{"compound": "GeBiSbTeSe3", "system": "two-dimensional crystal", "method": "GGA-PBEsol", "remark": "doubtful: it includes the strain energy of another functional's geometry", "mixing energy relative to isostructural GeBiSbTe4 and GeBiSbSe4 sheets [meV/atom]": 7.160}